Calculated properties

W2MoSi6 in C222, +1.2% biaxial strain in the (100) plane | PBEsol (remark: without LO-TO splitting) | highest phonon wavenumber at q = 0 (without LO–TO splitting): 406 cm-1
WIr in P4/mmm | PBE (remark: without LO-TO splitting) | highest phonon wavenumber at q = 0 (without LO–TO splitting): 149 cm-1